DFT results

## Al7MnAg16SiB7O32 (space group P1, no. 1)
DFT-r2SCAN results
remark: the magnetic order is undecided
largest atomic magnetic moment: 3.77 μ_B
saturation magnetization: 0.08 T
min(E_non-FM) − E_FM: -1 meV per magnetic atom

## Zn16SiTe15(110) (space group I-43m, no. 217)
DFT-r2SCAN results
remark: on the Zn4SiTe3 side of (110), C next to Si, H to Si and Zn
r2SCAN final-state (FS) energy of CH4 split into neighbouring adsorbates: -0.88 eV

## W7In8Se15S7 (space group R3, no. 146)
r2SCANh results
enthalpy of formation: -0.73 eV per atom

## Ru2Sc3Si3 (space group Cmcm, no. 63)
DFT-r2SCAN results
enthalpy of formation: -0.94 eV per atom

## Cu5O5N (space group P-1, no. 2)
r2SCAN+U+rVV10 results
shear modulus μ: 25 GPa
Young's modulus: 67 GPa

## BaYO2 (space group R-3m)
r2SCAN+rVV10 results
mass density: 6.43 g/cm3
cohesive energy per atom: 6.17 eV per atom
total density of states (TDOS) at E_F: 0.278 per eV per atom

## Na2LiSb (space group F-43m)
r2SCAN+rVV10 results
bulk modulus B_0: 28 GPa

## VZrSrGeO(201) (space group P4/nmm, no. 129)
DFT-r2SCAN results
remark: perhaps lowered by a distortion
surface energy σ: 1.63 J/m^2

## ZrTe2O8 (space group C2/c, no. 15)
DFT-r2SCAN results
volume per atom: 12.5 Å³ per atom

## AlTm3O6 (space group P21/c, no. 14)
DFT-r2SCAN results
mass density: 9.08 g/cm3
decomposition energy (negative if stable): 98 meV/atom

## full-Heusler MnCo2Sb(311)
DFT-r2SCAN results
electron work function: 4.17 eV

## Al4ScN5 (space group R3m, no. 160), neutral vacancy on the N sublattice
DFT-r2SCAN results
M_tot(with vacancy) − M_tot(pristine): 1 μ_B